Simulation summary

Task: estimate the PBEsol (partly with r2SCAN force constants) + T-matrix and Boltzmann transport result for a B substitutional on Si (BSi) in 4H-silicon carbide [No. 186] (4H polytype, hexagonal (h) Si site, charge -1, no free-carrier scattering, 1e20 defects/cm³, averaged over directions) (remark: the same calculation in r2SCAN missed its lab check on dopants that give free carriers; the defect's scattering is probably a little low).
Answer: κL at 200 K 711 W/(m·K), κL at 400 K 235 W/(m·K) and κL at 600 K 141 W/(m·K)